Simulation summary

Calculations on an As vacancy near the interface of pseudomorphic In₀.₅Al₀.₅As on In₀.₅Ga₀.₅As(001) (0.7 Å into the In0.5Ga0.5As from interface 1, at a site bonded to 1 Al + 1 Ga + 2 In) with DFT-HSE06 (remark: one site in one model; one charge is only metastable; this method missed its lab check) yield a vertical level above valence band of In0.5Ga0.5As (charge +1 to 0) of 1.20 eV, a relaxation energy after the vertical transition (charge +1 to 0) of 0.43 eV, a vertical level above valence band of In0.5Ga0.5As (charge 0 to +1) of 0.37 eV, a relaxation energy after the vertical transition (charge 0 to +1) of 0.41 eV and a mass-weighted displacement ΔQ between the charge states (+1/0) of 5.8 amu^½ Å.
With DFT-HSE06, we obtain for substitutional As on the Ga site near the interface of Al₂O₃ on cation-terminated In₀.₅Ga₀.₅As(001) (d = 0.6 Å from interface 1 on the In₀.₅Ga₀.₅As side, upper In₀.₅Ga₀.₅As (001) face with cation termination contacting Al₂O₃, 2×As + 2×O coordination) (remark: one site in one model; a metastable level; not converged with the cell's size; this method missed its lab check; includes rebonding) a vertical level above valence band of In0.5Ga0.5As (charge +2 to +1) of 1.11 eV, a relaxation energy after the vertical transition (charge +2 to +1) of 0.60 eV, a vertical level above valence band of In0.5Ga0.5As (charge +1 to +2) of -0.10 eV, a relaxation energy after the vertical transition (charge +1 to +2) of 0.62 eV and a mass-weighted displacement ΔQ between the charge states (+2/+1) of 6.2 amu^½ Å.